Simulation summary

According to r2SCAN+rVV10, Be$_{3}$ZnPo$_{2}$Te$_{2}$ (Pm) has a density of 6.35 g/cm³, a signed distance to the hull of all other phases (positive above) of 26 meV per atom and a cohesive energy of 3.21 eV/atom. According to r²SCAN, BaPt(SeO$_{3}$)$_{2}$ (C2/m) has a density of 5.65 g/cm³, a signed distance to the hull of all other phases (positive above) of 24 meV per atom and a cohesive energy of 4.34 eV/atom. According to r2SCAN+rVV10, Ca$_{2}$PdF$_{6}$ (Cmce) has a density of 4.18 g/cm³, a signed distance to the hull of all other phases (positive above) of 13 meV per atom and a cohesive energy of 4.90 eV/atom. At the r2SCAN+rVV10 level, Li$_{3}$VS$_{4}$ (P-43m) shows a density of 1.64 g/cm³, a signed distance to the hull of all other phases (positive above) of 33 meV per atom and a cohesive energy of 3.99 eV/atom.